Calculated properties

- trigonal Zr6O (zirconium oxide) (P-31m): r²SCAN rms vibrational amplitude of zirconium along a single axis at T = 0 K 0.037 Å, rms vibrational amplitude of oxygen along a single axis at T = 0 K 0.054 Å
- hexagonal Ba4RhAuZn2 intermetallic (P-6m2): r²SCAN Drude plasma frequency 2.1 eV, RMS Fermi speed 0.37 ×10⁶ m/s, D(EF) including both spins 0.48 per eV per atom, total e–ph coupling constant 0.27, electron–phonon transport coupling constant λtr 0.28, λtr-weighted median phonon energy 7.5 meV